PBEsol gives AgSn2Se3 (Immm) a lowest optical phonon at the zone centre (negative if imaginary) of 49.59 cm⁻¹.